{"compound": "Ba₃SiTeSe₄", "space_group": "P4/ncc", "method": "DFT-HSE06", "calculated E_g^dir [eV]": 2.56}